[rev-vdW-DF2] the reaction Ru(C6H6)(tmm)* → Ru(CH2C(CH)CH2)(C6H6)* + H* on Ru(0001), tmm: trimethylenemethane (remark: this method missed its lab check): activation barrier relative to the adsorbed reactant = 0.62 eV, ETS − E(gas-phase reactant) = -1.12 eV